r2SCAN+U gives Sr3Fe2O8 (R-3m) a volume of 13.6 Å³/atom.